First-principles data

When BaIr2Sn2 intermetallic (P4/nmm, tetragonal) is calculated with PET-MAD-S 1.6 (machine-learned potential), the formation energy is -0.48 eV per atom. When Pb2S3Se3Sn4 (P-3m1, trigonal) is calculated with HSE06 hybrid DFT (remark: doubtful: it includes the strain energy of another functional's geometry), the formation energy is -0.43 eV per atom. We ran HSE06 hybrid DFT on Pt7Pd2 intermetallic (P-31m, trigonal) (remark: doubtful: it includes the strain energy of another functional's geometry) and found that its formation energy is -0.01 eV per atom. When F2NiS5Se (P1, triclinic) is calculated with HSE06 hybrid DFT (remark: doubtful: it includes the strain energy of another functional's geometry), the formation energy is -0.54 eV per atom. We ran PET-OMat-S (machine-learned potential) on Pt4NiCo5 (Cmmm) and found that its formation energy is -0.08 eV per atom. We ran HSE06 hybrid DFT on the barium gallium silicide Ba2Ga3Si (P-6m2, hexagonal) (remark: doubtful: it includes the strain energy of another functional's geometry) and found that its formation energy is -0.50 eV per atom. We ran HSE06 hybrid DFT on Zr4CoNi (I422) (remark: doubtful: it includes the strain energy of another functional's geometry) and found that its formation energy is -0.14 eV per atom. When Sc3HfPd4 intermetallic (R-3m, rhombohedral) is calculated with SevenNet-0 (machine-learned potential), the formation energy is -0.84 eV per atom. We ran HSE06 hybrid DFT on TaIrCuNi3 intermetallic (R3m, rhombohedral) and found that its formation energy is -0.17 eV per atom. When Hf4RuZn3 intermetallic (P4/mmm, tetragonal) is calculated with r2SCAN meta-GGA, the formation energy is -0.38 eV per atom. We ran DFT (PBEsol) on KNaPdAs2 (Cmcm) and found that its formation energy is -0.47 eV per atom. When ScAgGa intermetallic (Immm, orthorhombic) is calculated with HSE06 hybrid DFT (remark: doubtful: it includes the strain energy of another functional's geometry), the formation energy is -0.44 eV per atom. We ran GAM on MnPSe4 (C2/m, monoclinic) (remark: doubtful: it includes the strain energy of another functional's geometry) and found that its formation energy is 0.06 eV per atom. We ran r2SCAN meta-GGA on FeNi4Pt4 intermetallic (I4/mmm, tetragonal) (remark: doubtful: it includes the strain energy of another functional's geometry) and found that its formation energy is -0.19 eV per atom. We ran LAK on CoMoNi2Si4W (Cm, monoclinic) (remark: doubtful: it includes the strain energy of another functional's geometry) and found that its formation energy is 0.09 eV per atom. We ran DFT (PBEsol) on the scandium manganese lead silicide Sc4Mn4PbSi3 (I4mm, tetragonal) and found that its formation energy is -0.47 eV per atom. When the lutetium scandium oxide LuScO2 (R-3m, rhombohedral) is calculated with r2SCAN meta-GGA, the formation energy is -3.15 eV per atom. When AsMn2PPt10 (I4/mmm, tetragonal) is calculated with SevenNet-l3i5 (machine-learned potential), the formation energy is -0.33 eV per atom. When chalcopyrite GeP2Zn (I-42d, tetragonal) is calculated with PET-OMat-S (machine-learned potential), the formation energy is -0.23 eV per atom. In the lab, it shows a formation enthalpy of -0.251 eV/atom. We ran DFT (PBEsol) on PtAl3InGa (I212121) and found that its formation energy is -0.38 eV per atom. We ran DFT (PBEsol) on AgGaTe2 (I-42d) and found that its formation energy is -0.24 eV per atom. In the lab, AgGaTe2 (I-42d) shows a formation enthalpy of -119.6 kJ/mol (298 K, EMF). We ran MS2 on the strontium titanium aluminum oxide Sr3TiAl2O9 (P-3m1, trigonal) (remark: doubtful: it includes the strain energy of another functional's geometry) and found that its formation energy is -3.01 eV per atom. We ran optB86b-vdW on the titanium rhodium silicide Ti2RhSi2 (P4/mbm, tetragonal) (remark: doubtful: it includes the strain energy of another functional's geometry) and found that its formation energy is -0.88 eV per atom. We ran BEEF-vdW on the copper mercury cobalt sulfide Cu3HgCo4S8 (R-3m, rhombohedral) (remark: doubtful: it includes the strain energy of another functional's geometry) and found that its formation energy is -0.28 eV per atom. We ran HSE06 hybrid DFT on Ti5Ni3 intermetallic (Im-3m, cubic) and found that its formation energy is -0.11 eV per atom. When Ti2WCo3AlGe2 (Pm) is calculated with optB88-vdW (remark: doubtful: it includes the strain energy of another functional's geometry), the formation energy is -0.30 eV per atom. When IrSc6SeTe (P-62c, hexagonal) is calculated with r2SCAN meta-GGA, the formation energy is -0.98 eV per atom. When wadsleyite (Mg2O4Si) (Imma, orthorhombic) is calculated with HSE06 hybrid DFT, the formation energy is -2.89 eV per atom. As measured, it has a formation enthalpy of -2142 kJ/mol, or -3.1715 eV/atom (β, 298 K). We ran BEEF-vdW on Ti6Rh7Al16 (Fm-3m) and found that its formation energy is -0.73 eV per atom. We ran SG4 on the hafnium tantalum niobium nitride Hf4Ta3NbN4 (I4mm, tetragonal) and found that its formation energy is -1.22 eV per atom. When CaLi2Mg2N6Si2Sr (C2, monoclinic) is calculated with DFT (PBEsol), the formation energy is -1.12 eV per atom. When BiCs2O10SbSr4 (C2/m, monoclinic) is calculated with DFT (PBEsol), the formation energy is -2.15 eV per atom.